r2SCAN meta-GGA predicts that the tantalum niobium phosphide TaNbP in Pnma, #62 has a calculated fundamental gap including spin–orbit effects of 0.00 eV.